First-principles data

At the HISS level, H interstitial in amorphous In-W-O (In:W = 5:1) (165-atom sample no. 4, Fermi level at the conduction band minimum, against ½H2) (remark: a learned potential made the glass; not checked against measurements) shows a formation energy at the most stable site in charge state +1 of -0.87 eV and an E_form at the most stable site (q = -1, hydride only for q = -1) of 0.09 eV. According to LAK ΔSCF on r²SCAN geometries, an O atom (neighbours Ga at 1.89 Å (which has 4 O), Ga at 1.92 Å (4 O), Ga at 1.93 Å (5 O); 2.17 Å from the defect) at an O vacancy holding one H (charge +1; as H on metal; the missing O was bonded to 3 Ga; nearest metals Ga at 1.9 Å, Ga at 2.0 Å, Ga at 2.4 Å, Ga at 2.8 Å and Ga at 3.6 Å) in amorphous Ga2O3 (remark: not checked against measurements; a learned potential made the glass; without the cell's charged background, about 0.2 eV higher per unit of positive charge) has an O 1s XPS binding energy shift vs. the mean over O atoms in the defect-free film of 0.34 eV. At the r2SCAN level, an O atom (bonded to 3 Ga; 2.89 Å from the defect) at interstitial H (charge +1; as a hydroxyl; nearest metals Ga at 2.4 Å, Zn at 2.6 Å, Ga at 2.7 Å, Ga at 2.9 Å and Zn at 3.0 Å) in a-In–Ga–Zn–O with cation ratio In:Ga:Zn = 1:3:2 (remark: such values missed their lab check; a learned potential made the glass) shows a ¹⁷O C_Q of 5.97 MHz and a quadrupolar asymmetry of 0.10. According to r²SCAN+rVV10//rev-vdW-DF2, an adlayer of CH on Al/Cu-terminated η2-CuAl(001) (axes b < c < a) (1.23 nm² cell) (remark: not checked against measurements) has a ΔEf per adsorbate at 0.8 nm^-2 vs. CH4(g) and H2(g), mean of 1.44 eV and a ΔEf per adsorbate at 4.1 nm^-2 vs. CH4(g) and H2(g), mean of 1.47 eV. According to r²SCAN+rVV10//rev-vdW-DF2, the Al(CH3CH(CH2)CH3)2(CH2CHCH2)* → Al(CH3CH(CH2)CH3)(CH2CHCH2)* + CH3CH(CH2)CH3* step on an Al-terminated Ni2Al3(10-11) slab (remark: the same calculation in rev-vdW-DF2 missed its lab check; the barrier may be too low, as DFT didn't follow the whole path) has an ETS − EIS, with the adsorbed reactant as initial state of 0.33 eV and a TS energy vs. gas-phase reactant of -2.21 eV. At the r2SCAN level, the C interstitial (C_i) in monoclinic ZrO2 [P21/c] (net spin 1 μB at charge +1 and 0 μB at charge 0) (remark: one charge is never the lowest (negative U); such energies were too low in their lab check) shows a vertical emission energy for radiative capture of an electron by the defect in charge state +1 of 0.05 eV and a vertical absorption energy for exciting an electron from the defect at charge 0 to the conduction band of 2.59 eV. According to PBEsol on HSE06 geometries, a B dopant on an Al site next to an Y dopant on an Al site (B_Al–Y_Al) in AlN (charge +1, spin 1/2, about Cs symmetry, nucleus: Y with 5 N at 2.15 to 2.96 Å, part of the defect, 2.96 Å from the atom with the most spin) has an atomic spin population (Voronoi partitioning) of 0.001 electrons. At the r2SCAN level, an O atom (bonded to 1 In and 3 Zn; 2.68 Å from the defect) at an O vacancy with one H 3.6 Å away (charge -1; as H on metal; the missing O was bonded to 2 In and 2 Zn; the metals nearest to the vacant site are In at 1.8 Å, In at 2.1 Å, Zn at 2.3 Å, Zn at 2.4 Å and In at 3.5 Å) in amorphous In-Ga-Zn oxide (In:Ga:Zn = 1:1:4) (remark: not checked against measurements; a learned potential made the glass; it may ionize in a larger cell; metals trap two of the electrons, and in HSE06 such forms are almost never as stable as charge +1; without the cell's charged background, about 0.2 eV higher per unit of positive charge; with the core hole its sign may differ) shows a ΔEB(O 1s, initial state) with respect to the pristine-film O average of -0.26 eV and an initial-state O 1s core-level shift (CLS) from the same atom's binding energy in the pristine structure of 0.06 eV. According to HSE06 on r²SCAN geometries, Si3Ge (P-4m2) with a substitutional Bi concentration of 3.8×10²⁰/cm³ (1.04% of Si lattice sites) (ordered alloy, periodic array of neutral dopants, site beside 2 Si and 2 Ge, at the undoped r2SCAN lattice, site symmetry mm2, no spin-orbit coupling) (remark: this method missed its lab check; another form is close in energy, and other methods may prefer it; the sampled k-points may miss some valleys) has a Fermi level relative to the valence band maximum of 1.163 eV, an electron optical effective mass of 0.433 m0 and a bare free-carrier plasmon energy of 1.10 eV. According to HSE06 on r²SCAN geometries, an O atom (bonded to 1 In and 2 Ga; 2.93 Å from the defect) at an O vacancy (charge 0; the missing O was bonded to 1 In, 2 Ga and 1 Zn; nearest metals Ga at 1.5 Å, Zn at 1.7 Å, Ga at 2.3 Å, In at 2.3 Å and Ga at 3.5 Å) in a-In–Ga–Zn–O with cation ratio In:Ga:Zn = 1:4:1 (remark: such values missed their lab check; a learned potential made the glass) has a ¹⁷O C_Q of 5.93 MHz. According to LAK on r²SCAN geometries, an O atom (bonded to 2 In and 1 Ga; 2.70 Å from the defect) at interstitial H (charge -1; as a hydroxyl; nearest metals Ga at 2.4 Å, Ga at 2.5 Å, Ga at 2.7 Å, Ga at 2.8 Å and In at 3.2 Å) in non-crystalline In-Ga oxide of metal composition In:Ga = 1:2 (remark: such values missed their lab check; a learned potential made the glass; it may ionize in a larger cell; metals trap two of the electrons, and in HSE06 such forms are almost never as stable as charge +1) has a ¹⁷O C_Q of 4.32 MHz. At the HSE06 level, a Li dopant on a Ga site next to a Si dopant on a Ga site (Li_Ga–Si_Ga) in GaN (in its lowest form at each charge) (remark: not checked against measurements) shows a relaxation volume for q = +1, EF at the VBM of -1.9 Å3, a relaxation volume in charge state +1 with the Fermi level at the conduction band minimum of 4.2 Å3, a linear strain dependence of the formation energy under in-plane biaxial tension on (001), defect charge +1, Fermi level pinned at the valence band edge of -14 meV/%, a dE_f/dε for uniaxial stress ∥ [100] (ε > 0 in tension, q = +1, EF = E_VBM, min. over orientations) of -39 meV/% and a max. dE_f/dε over orientations (uniaxial stress ∥ [100], tensile ε > 0, q = +1, EF = E_VBM) of 19 meV/%. At the PBEsol ΔSCF on r²SCAN+rVV10 geometries level, a surface O atom (bonded to 2 Hf; 0.7 Å below the adsorbate-free surface's top heavy atom) beside the adsorbed product of the step O-H* + (O)2Hf(NEtMe)2* → (O)3Hf(NEtMe)* + HNEtMe (earlier: Hf(NEtMe)4 binds at O-H and loses NEtMe as HNEtMe, then the grafted group loses NEtMe as HNEtMe to another O-H) on monoclinic HfO2(001) hydroxylated to 7.6 bridged OH groups/nm² (coverage 0.95 per nm²) (remark: its lab check passed, but had no case like this; the product may have lower forms) shows a binding energy Eb of the oxygen 1s level with respect to the vacuum level of the surface without adsorbates (calibrated to one measured line) of 534.74 eV and a XPS chemical shift of O 1s from the substrate component of -0.67 eV. According to harmonic transition-state theory on RPBE//rev-vdW-DF2, HCHO* → HCO* + H* on EtCp-precovered Rh(111) (1.9 EtCp/nm²) (1.57 nm² cell) (remark: any barrier to entering the layer is left out) has a base-10 logarithm of the reaction probability per incident gas molecule at 300 °C, if not blocked by the layer of -4.4. According to ωB97M-V//ωB97X-D3(BJ), the gas-phase dissociative ionization e⁻ + Se(NH2)(OtBu) → Se(OtBu)⁺ + NH2 + 2 e⁻ (remark: not checked against measurements) has a 0 K thermochemical threshold energy of 10.76 eV. According to DD-r²SCAN, Ru on Ga's site in CuAu-I ordered InGaAs2 [P-4m2] (net spin 0 μB at charge +1 and 1 μB at charge 0) (remark: such barriers missed their lab check, and real ones can be far lower) has a classical e⁻ capture barrier (CCD curve crossing, q_initial = +1) of 0.00 eV, a ΔEb for e⁻ capture (Marcus), initial charge state +1 of 0.00 eV, a classical thermal barrier for hole capture from the 1D configuration-coordinate model, starting charge state 0 of 0.15 eV and a Marcus hole-capture barrier, q = 0 of 0.15 eV. At the r²SCAN molecular dynamics level, one impact of a neutral 25 eV Ar atom on hydrogen-terminated silicon (111) surface with one H on each topmost atom (incident along the normal, aimed at a point 0.1 Å from the highest Si atom, on a line that passes 0.10 Å from H 1.5 Å above the top and 0.10 Å from Si at the top, slab at 0 K, depths below the host's highest atom, negative above it) (remark: one trajectory, not a mean) shows a distance between the projectile and the closest atom at time 35.1 fs of 1.99 Å, a distance between the projectile and the closest atom at time 46.7 fs of 2.07 Å, a distance between the projectile and the closest atom at time 112.8 fs of 3.17 Å, a distance between the projectile and the closest atom at time 195.2 fs of 2.96 Å, a distance between the projectile and the closest atom at time 273.1 fs of 3.30 Å and a distance between the projectile and the closest atom at time 308.8 fs of 3.83 Å. At the r2SCAN level, a freestanding nanowire (growth direction [100], diameter 0.63 nm) of Cu3Al [Pmmn] (with the a axis shorter than b, 11 atoms per repeat, as Al3Cu8, 300 K, current along the wire) (remark: not checked against measurements) shows a Sharvin conductance of 4.65 G₀, a ballistic conductance per unit cross-sectional area of 1.14 ×10¹⁵ S/m², a ballistic conductance per area normalized to the bulk value of 1.09 and a σ/σ_bulk (same constant τ) of 1.02. According to r2SCAN, GaSb [F-43m] (under a constant hydrostatic pressure of 4 GPa, in shear on (111) along [11-2], other stresses relaxed, stress and strain counted from the hydrostatic state) has a d(Ga–Sb) of the most stretched bond at shear strain γ = 17.5% of 2.631 Å, a d(Ga–Sb) of the most stretched bond at shear strain γ = 21% of 2.636 Å, a d(Ga–Sb) of the most stretched bond at shear strain γ = 24.5% of 2.640 Å, a d(Ga–Sb) of the most stretched bond at shear strain γ = 26.3% of 2.643 Å, a d(Ga–Sb) of the most stretched bond at shear strain γ = 28% of 2.646 Å and a d(Ga–Sb) of the most stretched bond at shear strain γ = 29.8% of 2.648 Å. According to r2SCAN, AlSb (F-43m) at 6.25% Si occupancy of the Sb site (1.1×10²¹ Si atoms per cm³) (periodic array of neutral dopants, at the undoped r2SCAN+rVV10 lattice, no spin-orbit coupling) (remark: not checked against measurements) has a band velocity at EF normalised to the undoped value after correction for band folding by the dopant array of 0.99, a spectral weight of the band crossing EF after unfolding of 97 %, a Si character of the band at the Fermi surface of 4.7 % and a pre-doping band weight on the replaced atom at EF of 5.4 %. According to PBEsol with a finer k-mesh on r²SCAN+rVV10 geometries, a polar Pca2_1 ZrO2(001) slab between the (110) faces of two molybdenum electrodes shorted together (8 cation planes thick, bcc Mo strained to fit the film, abrupt single-domain model, polarization counted from cubic fluorite, with 1/2 O added and 1/2 H added for each outermost cation at its top interface, at the bottom electrode) (remark: the same calculation in r2SCAN+rVV10 missed its lab check; includes any change in the interface's bonding) has a change in electron Schottky barrier height on polarization reversal (P away from minus toward the electrode) of 0.01 eV. According to r2SCAN, a Ca dopant on a Ru site (Ca_Ru) in Ru2Al3 [I4/mmm] (rich limits set by the pure elements or spontaneous vacancies, ignoring other compounds) (remark: not checked against measurements) has a heat of solution of bulk calcium at the Ru-rich limit of 3.76 eV and a heat of solution of bulk calcium at the Al-rich limit of 1.84 eV. According to r2SCAN, an O atom (bonded to 3 In and 1 Ga; 3.24 Å from the defect) at an O vacancy (charge 0; the missing O was bonded to 2 In and 2 Ga; nearest metals In at 1.7 Å, Ga at 1.7 Å, In at 2.1 Å, Ga at 2.9 Å and Ga at 3.6 Å) in non-crystalline In-Ga oxide of metal composition In:Ga = 2:1 (remark: not checked against measurements; a learned potential made the glass; includes a lasting rearrangement of the glass; with the core hole its sign may differ) has a ΔEB(O 1s, initial state) with respect to the pristine-film O average of 0.10 eV and an initial-state O 1s core-level shift (CLS) from the same atom's binding energy in the pristine structure of 0.16 eV. At the TASK level, O_i near the m-ZrO2(001)/a-SiO2 interface (4.1 Å into the amorphous SiO2 from interface 1, bonded to 2 Si at charge 0, bonded to 2 Si at charge -2) (remark: one site in one model; includes a wider rearrangement of the stack; the defect moves or rebonds away from this site; not converged with the cell's size; its depth differs with its charge; the same calculation in HSE06 missed its lab check) shows a 0/-2 transition energy with respect to the valence-band top of monoclinic ZrO2 of 2.28 eV. At the binary-encounter-Bethe (BEB) theory on G0W0 levels//ωB97X-D3(BJ) level, gaseous GaHCl (name: chlorohydridogallium) (remark: not checked against measurements) shows an electron energy at which the ionization cross section peaks of 66 eV. At the ωB97M-V//r²SCAN+rVV10 level, the reaction Ge-H* + GaMe3 → Ge-Me* + GaHMe2 (ligand's swap with surface hydrogen) on Ge(100) (2×1) surface with two H per dimer, one on each dimer atom (1.28 nm² cell) (remark: not checked against measurements) shows a forward reaction barrier from the adsorbed state of 1.41 eV, an ETS relative to separated reactants of 0.85 eV, a reverse activation energy from the adsorbed products of 1.37 eV and an overall barrier height, largest energy difference between any state and a later, higher one, counting desorption of 1.41 eV. At the r²SCAN with HSE06 band edges level, a Se dopant on an O site (Se_O) in bixbyite Dy2O3 (remark: a further charge may be stable; the carriers may be the host's own; a charge may not be stable) shows a maximum stable charge state of 6 e. At the binary-encounter-Bethe (BEB) theory on Hartree-Fock orbitals with an ωB97M-V threshold level, gaseous P2H4 (name: diphosphane) (remark: this method missed its lab check) shows a maximum total electron ionization cross section σ_max of 8.90 Å². According to ωB97M-V/SMD//B3LYP-D4, water attack on the Si–O bond in Si(OH)3–OGe(OH)3, aided by NH3, in aqueous solution, a cluster representing oxide on SiGe (3 further explicit waters, etchant at 1 mol/L, associative path) (remark: this method missed its lab check) has a reactant-complex free energy at 25 °C, referenced to the free reactants of -1.1 kJ/mol, a G(TS1) − G(separated reactants) for Si–O bond formation with H transfer at 25 °C of 51.9 kJ/mol, a G(adduct intermediate) − G(separated reactants) at 25 °C of 29.4 kJ/mol, a Gibbs free energy of TS2 (Si–O bond cleavage) relative to the separated reactants at 25 °C of 53.5 kJ/mol and a Gibbs free energy of the product complex relative to the separated reactants at 25 °C of 17.3 kJ/mol. According to PBE0-D3(BJ)//ωB97X-D3(BJ), the gas-phase ligand exchange BCl(CH2CH3)2 + Zn(C2H5)2 → B(CH2CH3)3 + Zn(C2H5)Cl (remark: not checked against measurements) has a singlet TS enthalpy relative to isolated reactants (T = 298 K) of 0.8 kJ/mol. According to r2SCAN, a Zn atom (bonded to 4 O and 1 H; to 5 O without the defect; 2.20 Å from the defect) at an O vacancy with one H 2.9 Å away (charge -1; as H on metal; the missing O was bonded to 3 Ga; the metals nearest to the vacant site are Ga at 1.5 Å, Ga at 1.6 Å, Ga at 2.1 Å, Ga at 3.1 Å and Ga at 3.5 Å) in non-crystalline Ga-Zn oxide of metal composition Ga:Zn = 5:1 (remark: such values missed their lab check; a learned potential made the glass; metals trap two of the electrons) has a QCC C_Q for Zn-67 of -27.3 MHz and a quadrupolar asymmetry of 0.27. According to r2SCAN, an O atom (bonded to 1 Ga and 3 Zn; 3.04 Å from the defect) at interstitial H (charge +1; as a hydroxyl; nearest metals Ga at 2.5 Å, Zn at 2.6 Å, Ga at 2.7 Å, In at 2.7 Å and In at 2.8 Å) in a-In–Ga–Zn–O with cation ratio In:Ga:Zn = 1:1:2 (remark: such values missed their lab check; a learned potential made the glass; includes a lasting rearrangement of the glass; the sign means little, as η is near 1) has a ¹⁷O C_Q of 3.33 MHz and a quadrupolar asymmetry of 0.98.